First-principles data

zinc-blende GaAs [F-43m], N on As's site next to O on As's site, charge +1, Cs symmetry; PBEsol at r2SCAN's lattice; bond length N-Ga (the shortest at the defect, 64-site cell, one k-point): 1.971 Å; mean distance from O to 3 Ga neighbours (for the defect's O, 64-site cell, one k-point): 2.010 Å